Computed values

With LAK on r2SCAN geometries, we obtain for a Zn atom (bonded to 4 O; 3.68 Å from the defect) at interstitial H (charge +1; as a hydroxyl; nearest metals Ga at 2.4 Å, Ga at 2.4 Å, Zn at 2.4 Å, Ga at 2.8 Å and Zn at 3.1 Å) in non-crystalline In–Ga–Zn oxide with [In]:[Ga]:[Zn] = 1:4:1 (remark: such values missed their lab check; a learned potential made the glass) a quadrupole coupling C_Q of ⁶⁷Zn of 28.9 MHz. With ωB97M-V/SMD//B3LYP-D4, we obtain for the third intermediate in the aqueous cleavage of the Si-O bond of Si(NH2)3-OSiH3 (a cluster model of silicon oxynitride) by H2F3⁻ (3 further explicit waters, etchant at 1 mol/L, associative path; at this point: adduct) a Si-O Wiberg bond order (bond to the leaving group) of 0.54, an intrinsic atomic orbital charge on the central Si of 1.79 e, an intrinsic atomic orbital charge on the leaving O of -1.02 e and a Si-F Wiberg bond order (new bond) of 0.46. Calculations on a Mo atom (bonded to 6 F, and to O of the surface) of intact adsorbed MoF6 on a-HfO2 with F coverage of 6.7 nm⁻² (adsorption density 0.84 nm⁻²) with r2SCAN ΔSCF on r2SCAN+rVV10 geometries (remark: not checked against measurements; one small patch, and a learned potential made the glass; the surface is metastable, as it has a lower form; a bond of the surface opens; less sure, as electrons probably drifted into a level that the hole pulls down; less sure for a transition metal in a compound) yield a core-level Mo 3d5/2 binding-energy shift (relative to Mo bonded to 6 F in gaseous MoF6) of -3.45 eV and a final-state (screening) part of the Mo 3d5/2 shift (relative to Mo bonded to 6 F in gaseous MoF6) of -2.18 eV. Calculations on the reaction O-H* + B(NMe2)3 → O-B(NMe2)2* + HNMe2 (first ligand exchange) on hydroxylated α-Al2O3(0001), with 15.3 bridging OH per nm² (A_cell = 1.37 nm²) with r2SCAN+rVV10 yield a H-N distance at the transition state (a bond that the reaction forms) of 1.05 Å, a B-O distance at the transition state (a bond that the reaction forms) of 2.10 Å, a O-H distance at the transition state (a bond that the reaction breaks) of 2.29 Å and a B-N distance at the transition state (a bond that the reaction breaks) of 1.63 Å. With r2SCAN ΔSCF on r2SCAN+rVV10 geometries, we obtain for a surface Ga atom (bonded to 3 N, and to C of the adsorbate; 0.1 Å below the adsorbate-free surface's top heavy atom) beside intact adsorbed acetylacetone (enol) on pristine GaN(10-10) (adsorption density 1.01 nm⁻²) (remark: its lab check passed, but had no case like this; at best metastable, as a reacted form is lower) a core-level Ga 2p3/2 binding-energy shift (relative to the substrate's own line) of 0.46 eV, an initial-state part of the Ga 2p3/2 shift (relative to the substrate's own line) of 0.49 eV and a final-state (screening) part of the Ga 2p3/2 shift (relative to the substrate's own line) of -0.03 eV. With LAK on r2SCAN geometries, we obtain for an O atom (bonded to 2 Ga and 1 Zn; 3.02 Å from the defect) at an O vacancy (charge 0; the missing O was bonded to 2 Ga and 1 Zn; nearest metals Zn at 1.3 Å, Ga at 1.6 Å, Ga at 2.8 Å, Ga at 3.2 Å and Ga at 3.5 Å) in amorphous gallium zinc oxide with an atomic Ga:Zn ratio of 2:1 (remark: such values missed their lab check; a learned potential made the glass; includes a lasting rearrangement of the glass) a quadrupole coupling C_Q of ¹⁷O of 3.76 MHz. Calculations on the elementary step SiH2Cl2* → SiH2Cl* + Cl* on the Si termination of tetragonal WSi2(112) at 6.4 nm⁻² Br precoverage (slab cell with a surface area of 1.24 nm²) with harmonic transition-state theory on optB88-vdW//rev-vdW-DF2 (remark: the same calculation in rev-vdW-DF2 missed its lab check on clean surfaces' barriers; the surface itself rearranges; the layer rearranges into a higher form than its reference, and a lower one may exist; the layer has a lower arrangement that the search missed) yield a log10 of the backward rate constant in s⁻¹ (300 °C, per site at unit coverages) of -5.5. With rev-vdW-DF2//r2SCAN+rVV10, we obtain for SiH(NMe2)3 adsorbed on Si(111), with one Cl on each top Si atom (0.87 intact molecules per nm²) (remark: not checked against measurements; the gap nearly closes, so it's sensitive to the cell and method) an adsorption energy (negative if bound) of -0.45 eV. Calculations on the reaction SiH3N(CH3)2* → SiH2N(CH3)2* + H* on Ru/Si-terminated CsCl-type RuSi(110) with 2.1 trimethylenemethane (tmm) per nm² preadsorbed (0.97 nm² cell, tmm: trimethylenemethane) with harmonic transition-state theory on rev-vdW-DF2 (remark: this method missed its lab check on clean surfaces' barriers; an adsorbed state may be short-lived; it may split as it lands; may be too fast, as any rise to the separated fragments isn't counted) yield a log10 of the forward rate constant in s⁻¹ (200 °C) of 10.2, a log10 of the forward rate constant in s⁻¹ (300 °C) of 10.8 and a log10 of the forward rate constant in s⁻¹ (400 °C) of 11.2. With BEEF-vdW on rev-vdW-DF2 geometries, we obtain for an ordered monolayer of the phosphonic acid C18H39O3P (R-PO(OH)2 → RPO3* + H2, R = octadecyl) on Co(0001) (clean surface) (coverage 3.17 molecules nm⁻², 1 per surface cell) (remark: not checked against measurements; uncertain by about 0.2 μB) a change in the ferromagnetic slab's spin moment on coating of 0.4 μB per molecule. With G0W0@ωB97X-D3(BJ)//ωB97X-D3(BJ), we obtain for gaseous Rh(hfac)(CO) (name: carbonyl(hexafluoroacetylacetonato)rhodium) (remark: not checked against measurements) a binding energy of occupied level 1 (counted from the highest, with levels of like energy grouped) of 8.6 eV, a binding energy of occupied level 2 (counted from the highest, with levels of like energy grouped) of 9.0 eV, a binding energy of occupied level 3 (counted from the highest, with levels of like energy grouped) of 9.4 eV, a binding energy of occupied level 4 (counted from the highest, with levels of like energy grouped) of 10.1 eV, a binding energy of occupied level 5 (counted from the highest, with levels of like energy grouped) of 10.4 eV and a binding energy of occupied level 6 (counted from the highest, with levels of like energy grouped) of 11.8 eV. Calculations on Mn on Ge's site in rutile GeO2 (P42/mnm) (charge 0, spin 3/2, about D2h symmetry, nucleus: Mn with 6 O at 1.88 to 1.91 Å, part of the defect and with the most spin) with hybrid DFT (HSE06) (remark: not checked against measurements) yield a quadrupole coupling eQVzz/h of ⁵⁵Mn of -13.8 MHz and a field-gradient asymmetry η of 0.29. With DFT (r2SCAN), we obtain for an O atom (bonded to 3 In and 1 Zn; 3.99 Å from the defect) at an O vacancy (charge 0; the missing O was bonded to 3 In; nearest metals In at 1.8 Å, In at 1.9 Å, In at 2.2 Å, Zn at 3.4 Å and Zn at 3.5 Å) in amorphous indium zinc oxide with an atomic In:Zn ratio of 5:1 (remark: such values missed their lab check; a learned potential made the glass; it may ionize in a larger cell; includes a lasting rearrangement of the glass; the sign means little, as η is near 1) a quadrupole coupling C_Q of ¹⁷O of -2.72 MHz and a field-gradient asymmetry η of 0.92. Calculations on Mn_i in cubic strontium titanate (Pm-3m) (using elemental reference phases for the atomic chemical potentials) with r2SCAN with HSE06 band edges (remark: a lower state may be missing; not checked against measurements) yield a formation energy with Fermi level in mid gap of 0.07 eV and a most stable charge with Fermi level in mid gap of 3 e. Calculations on a near-interface Au–H complex (Au on the Si site) in Si4O5N2/Si(001) (3.4 Å deep in Si, measured from interface 1) with hybrid DFT (HSE06) (remark: one site in one model) yield a net spin moment (charge state 0) of 0.00 μB. Calculations on the aqueous cleavage of the Si-N bond of Si(NH2)2(OH)-NHSiH3 (a cluster model of silicon nitride) by HF2⁻ (2 further explicit waters, etchant at 1 mol/L, an alternative to the lowest path found, associative path) with LC-ωPBE-D3(BJ)/SMD//B3LYP-D4 (remark: this method missed its lab check; ωB97M-V's Si-N barriers are far below those from measured etch rates) yield a Gibbs energy barrier at 25 °C (largest rise from the reactants or any minimum reached first) of 80.5 kJ/mol. With DFT-LDA, we obtain for HfO2, tetragonal, S.G. P42/nmc, cation sites 3.12% Sc and 3.12% P (fully relaxed, single Hf30ScPO64 SQS) (remark: the same calculation in r2SCAN+rVV10 missed its lab check; the cell is held, and may deform if free; linear only in small fields) a mean static permittivity (at fixed strain) of 43.6, a lowest principal static permittivity (at fixed strain) of 23.9, a middle principal static permittivity (at fixed strain) of 52.4 and a highest principal static permittivity (at fixed strain) of 54.5. With r2SCAN-D4//ωB97X-D3(BJ), we obtain for the gas-phase reaction MoF5I + HI → MoF4I2 + HF (remark: the same calculation in ωB97M-V missed its lab check on transition metals' reaction enthalpies) a reaction enthalpy at 298 K of 18.7 kJ/mol. With ωB97M-V/C-PCM//B3LYP-D4, we obtain for HO2⁻-mediated Si–H bond oxidation of the Si model cluster Si(SiH3)3–H in water (2 additional explicit water molecules, 1 M etchant, stepwise oxidation) (remark: this method missed its lab check) a Gibbs energy of the reactant complex relative to the separated reactants (25 °C) of 28.5 kJ/mol, a Gibbs energy of the first transition state relative to the separated reactants (Si-O forms, 25 °C) of 27.6 kJ/mol, a Gibbs energy of the intermediate relative to the separated reactants (adduct, 25 °C) of 19.0 kJ/mol and a Gibbs energy of the product complex relative to the separated reactants (25 °C) of -408.2 kJ/mol. With hybrid DFT (HSE06), we obtain for C on Hf's site near the interface of monoclinic HfO2(001) on amorphous SiO2 (m-HfO2, 0.4 Å from interface 2, 7×O coordination) (remark: one site in one model; this method missed its lab check) an isotropic Hf-177 hyperfine coupling of the atom with the most spin (charge state -1) of 143.7 MHz. Calculations on Hf0.5Zr0.5O2, tetragonal, S.G. P42/nmc, cation sites 3.12% Ge and 3.12% Ti (fully relaxed, single Hf15Zr15GeTiO64 SQS) with r2SCAN+rVV10 yield a mean bond length of O of 2.108 Å. Calculations on the H-transfer step AlH3(N(CH3)3)* → AlH2(N(CH3)3)* + H* on Ru(0001) carrying 11.8 preadsorbed F per nm² (slab cell with a surface area of 1.02 nm²) with RPBE//rev-vdW-DF2 (remark: an adsorbed state may be short-lived; it may split as it lands; the saddle has no imaginary mode on a rigid slab; the saddle is mainly another motion than the bond's breaking) yield an activation barrier from the adsorbed reactant of 0.00 eV. With DFT (r2SCAN), we obtain for an O atom (bonded to 3 In; 3.23 Å from the defect) at an O vacancy holding one H (charge -1; as H on metal; the missing O was bonded to 4 In; nearest metals In at 1.7 Å, In at 1.9 Å, In at 2.6 Å, In at 2.6 Å and In at 4.0 Å) in non-crystalline In–Ga–Zn oxide with [In]:[Ga]:[Zn] = 10:1:1 (remark: not checked against measurements; a learned potential made the glass; it may ionize in a larger cell; metals trap two of the electrons, and in HSE06 such forms are almost never as stable as charge +1; without the cell's charged background, about 0.2 eV higher per unit of positive charge; with the core hole its sign may differ) an initial-state O 1s binding-energy shift (relative to its element's mean in the defect-free film) of -0.33 eV and an initial-state O 1s binding-energy shift (relative to the same atom without the defect) of -0.15 eV. Calculations on an O atom (bonded to 1 In and 2 Ga; 2.77 Å from the defect) at an O vacancy holding one H (charge -1; as H on metal; the missing O was bonded to 1 In and 2 Ga; nearest metals Ga at 2.0 Å, Ga at 2.2 Å, In at 2.3 Å, In at 2.8 Å and In at 3.5 Å) in amorphous indium gallium oxide with an atomic In:Ga ratio of 1:1 with DFT (r2SCAN) (remark: not checked against measurements; a learned potential made the glass; metals trap two of the electrons, and in HSE06 such forms are almost never as stable as charge +1; includes a lasting rearrangement of the glass; without the cell's charged background, about 0.2 eV higher per unit of positive charge; with the core hole its sign may differ) yield an initial-state O 1s binding-energy shift (relative to its element's mean in the defect-free film) of -0.20 eV and an initial-state O 1s binding-energy shift (relative to the same atom without the defect) of 0.23 eV. With rev-vdW-DF2, we obtain for SiH3CH3 on Si-terminated tetragonal MoSi2(112) with 1.8 C6H6 nm⁻² preadsorbed (slab cell with a surface area of 1.65 nm²) a net Bader charge on the adsorbate of -0.03 e, a work function change on adsorption of 0.00 eV and a highest harmonic wavenumber of the adsorbate of 3013 cm-1. Calculations on Ca on Ti's site in tetragonal BaTiO3 (P4mm) with r2SCAN with HSE06 band edges + a polaron self-interaction correction (remark: the perfect host is probably unstable at 0 K; a charge may not be stable; the host's gap is unsure; the carriers probably lie mostly on the host's atoms) yield a transition level above valence band (0/-1) of 0.28 eV, a transition level below conduction band (0/-1) of 3.03 eV, a transition level above valence band (-1/-2) of 0.45 eV and a transition level below conduction band (-1/-2) of 2.85 eV. Calculations on an O atom (neighbours Ga at 1.78 Å (which has 4 O), In at 2.04 Å (5 O), In at 2.13 Å (5 O)) in amorphous In-Ga-Zn oxide (In:Ga:Zn = 1:3:2) (defect-free, quenched sample 8) with r2SCAN ΔSCF (remark: not checked against measurements; a learned potential made the glass) yield a core-level O 1s binding-energy shift (relative to its element's mean in the defect-free film) of -0.46 eV. Calculations on the reactant complex of the gas-phase abstraction Nb(CH3O)5 + NH2 → Nb(CH3O)4(HCHO) + NH3 (doublet) with ωB97X-D3(BJ) yield a net spin population on the first reactant's atoms of 0.23. With PBEsol on HSE06 geometries, we obtain for Ir_Al in wurtzite aluminum nitride (charge -1, spin 3/2, about C3v symmetry, nucleus: N with 4 Al at 1.89 to 1.90 Å, 3.23 Å from the atom with the most spin) an isotropic ¹⁴N hyperfine coupling a of 2.36 MHz, an axial ¹⁴N hyperfine coupling b (A∥ = a + 2b) of 0.39 MHz, a quadrupole coupling eQVzz/h of ¹⁴N of -0.05 MHz and a net spin on the atom (in its Voronoi cell) of 0.026 electrons. Calculations on Cd-doped InAlP2 (P-4m2, 3.12% of In sites substituted, 3.4×10²⁰ cm⁻³) (non-SOC calculation, ordered alloy host at its undoped r2SCAN lattice constants, periodic neutral impurity array) with LAK on r2SCAN geometries (remark: the same calculation in HSE06 missed its lab check) yield a calculated change in the band gap (undoped host with as many holes in jellium) of 0.012 eV, an optical effective mass (undoped host with as many holes in jellium) of 0.637 m_e and a unscreened plasma energy (undoped host with as many holes in jellium) of 0.858 eV. With DFT (r2SCAN), we obtain for F_i–Ga_Ge in diamond-cubic germanium (Fd-3m) (experimental lattice constants, q = 0) (remark: such values missed their lab check; one k-point can split like atoms by about 0.3 eV) an initial-state Ge 2p binding-energy shift from the perfect crystal (mean over 2 atoms 4.3 Å from the defect's centre, the higher in value of 2 sorts there) of 0.09 eV and an initial-state Ge 2p binding-energy shift from the perfect crystal (mean over 2 atoms 4.4 Å from the defect's centre) of -0.08 eV. Calculations on one Pb adatom on free-standing monolayer h-BN with a four-atom hole (one N and its three neighbours) whose 6 rim atoms are replaced by O with r2SCAN+rVV10 (remark: not checked against measurements; assumes that the spin changes freely) yield a barrier to pass through the sheet from where it lands of 1.18 eV.